Computed values

At the GGA-PBEsol level, a (110) surface slab of NiAl5 (about 8 Å thick, with Ti for the outermost Al) shows a work function of 4.3 eV.
At the HSEsol level, the (100) surface of Hf2Ti4In3 (C2/m) (13.8 Å film) shows a work function of 4.0 eV.
According to HSE06 hybrid DFT, the (10-10) surface of CaAu2AgAl2 (P-3m1) (7.7 Å film) has a work function of 4.2 eV.
At the GGA-PBEsol level, the (101) CaLaCo4P4 surface (P4/mmm) (10.6 Å film) shows a work function of 4.6 eV.
At the HSE06 hybrid DFT level, the (110) LaPtAuGa2 surface (P4/nmm) (8.7 Å film) shows a work function of 3.9 eV.
At the GGA-PBEsol level, the (110) ZrAu2Ga surface (Fm-3m) (11.6 Å film) shows a work function of 4.7 eV.
According to DFT-LDA, a (11-20) surface slab of Ti2GaN (about 9 Å thick (on the ordered crystal's own axes), with Hf for the outermost Ti) (remark: doubtful) has a work function of 3.0 eV.
At the GGA-PBEsol level, the (110) Y2NiZn surface (P4/mmm) (4.8 Å film) shows a work function of 3.2 eV.
According to r²SCAN+rVV10, the (110) TiRuCoAl surface (F-43m) (10.4 Å film) has a work function of 4.6 eV.
According to HSE06 hybrid DFT, the (10-10) BaMgAu2Zn2 surface (P-3m1) (11.7 Å film) has a work function of 3.9 eV.
At the GGA-PBEsol level, the (10-10) NbCrSi surface (P-62m) (22.8 Å film) shows a work function of 4.4 eV.
According to BEEF-vdW, a (101) surface slab of ZrTiAg (about 10 Å thick, with Li for the outermost Ag) (remark: doubtful) has a work function of 3.5 eV.
At the DFT-LDA level, a two-dimensional crystal of MnSeTe (P3m1) (3 layers) (remark: doubtful) shows a work function of 4.7 eV.
According to WC, a (0001) film of Ni2AgIn2 (about 10 Å thick (on the ordered crystal's own axes)) has a work function of 4.3 eV.
According to DFT-LDA, the (001) YNi2Zn surface (Pmma) (6.5 Å film) has a work function of 3.7 eV.
According to HSE06 hybrid DFT, the (001) Ta6Nb5 surface (C2/m) (12.4 Å film) has a work function of 3.8 eV.